With PBEsol on r²SCAN+rVV10 geometries, we obtain for a free-standing (0001) film of 7 cation layers cut from wurtzite (P63mc) ZnO (bare) (remark: not checked against measurements; unsure, as the film's gap is nearly or fully closed in r2SCAN+rVV10; includes the effect of the field from its faces' net charge) an excess energy per surface area (mean of both faces, relative to the crystal) of 1.729 J/m² and an energy relative to the bulk wurtzite (P63mc) phase of 278.7 meV per cation. Calculations on a freestanding (001)-oriented Hf₀.₅Zr₀.₅O₂ thin film 6 cation layers thick, cut from the ferroelectric orthorhombic Pca2_1 phase (HCl coverage of 2 per 26 Å² on each side, polar axis along [001], Hf and Zr on alternating planes, faces identified by the as-cut polarization) with r²SCAN+rVV10 (remark: not checked against measurements; the film left that phase as it relaxed, and what it became depends on the search) yield an excess energy per surface area (mean of both faces, relative to the crystal and free HCl at 0 K) of -0.187 J/m² and an energy relative to the bulk monoclinic (P21/c) phase and free HCl at 0 K of -12.0 meV per cation. With PBEsol on r²SCAN+rVV10 geometries, we obtain for a slab model of the tetragonal HfO₂ (001) surface (P42/nmc, free-standing, 6 cation layers) (indexed to lattice parameters 3.6, 3.6 and 5.2 Å, clean slab with relaxed in-plane lattice vectors, areas of the bulk-truncated slab) (remark: not checked against measurements; the film left that phase as it relaxed, and what it became depends on the search) an excess energy per surface area (mean of both faces, relative to the crystal) of 0.890 J/m², an energy relative to the bulk monoclinic (P21/c) phase of 370.2 meV per cation and a magnitude of the difference between its faces' vacuum levels of 0.00 eV. With r²SCAN on r²SCAN+rVV10 geometries, we obtain for a slab model of the tetragonal ZrO₂ (001) surface (P42/nmc, free-standing, 8 cation layers) (each surface loses 2 O per 26 Å² cell and gains 2 F per O lost, hkl referred to a 3.6 × 3.6 × 5.2 Å cell) (remark: not checked against measurements; the film left that phase as it relaxed, and what it became depends on the search) an excess energy per surface area (mean of both faces, relative to the crystal and free HF and H2O at 0 K) of -1.352 J/m², an energy relative to the bulk monoclinic (P21/c) phase and free HF and H2O at 0 K of -192.8 meV per cation, an energy change from the bare film (per O replaced by 2 F, taking up HF and giving off H2O, negative if favorable) of -2.208 eV and a magnitude of the difference between its faces' vacuum levels of 0.01 eV. Calculations on a free-standing (001)-cut slab of Pbca TiO₂ (brookite) containing 2 layers of metal atoms (hkl relative to a 9.2 Å × 5.4 Å × 5.1 Å cell, unpassivated) with r²SCAN on r²SCAN+rVV10 geometries (remark: not checked against measurements; the film left that phase as it relaxed, and what it became depends on the search) yield an excess energy per surface area (mean of both faces, relative to the crystal) of 0.716 J/m² and a magnitude of the difference between its faces' vacuum levels of 0.00 eV.